Formula & Space group & System & Method & Remark & Result \\
\hline
Li2Sc2Te3Se & R3m & - & revPBE & - & directionally averaged hole effective mass (harmonic mean) 1.095 mₑ \\
LiAgTaNbO$_{6}$ & #146 & - & DFT-PBE & doubtful & directionally averaged hole effective mass (harmonic mean) 1.917 mₑ \\
Mo4TeSeS6 & - & sheet & RPBE & - & directionally averaged hole effective mass (harmonic mean) 0.659 mₑ \\
Bi$_{2}$Te$_{3}$ & #166 & 2D sheet, 3 layers & PBE+D3(BJ) & - & directionally averaged hole effective mass (harmonic mean) 0.309 mₑ \\
CaMgCo$_{4}$S$_{8}$ & #216 & - & SCAN & - & directionally averaged hole effective mass (harmonic mean) 5.064 mₑ; energy of mixing ΔE$_{mix}$ (reference states: MgCo$_{2}$S$_{4}$ and CaCo$_{2}$S$_{4}$, both in space group Fd-3m) 8.802 meV atom⁻¹ \\
Ba$_{4}$HfTiZr$_{2}$O$_{12}$ & #139 & - & mBJ & doubtful & directionally averaged hole effective mass (harmonic mean) 1.528 mₑ \\
WMoSe$_{3}$Te & #10 & - & GLLB-SC & - & directionally averaged hole effective mass (harmonic mean) 1.132 mₑ \\
InGa2AlP4 & Amm2 & - & DFT-PBE & - & directionally averaged hole effective mass (harmonic mean) 0.243 mₑ \\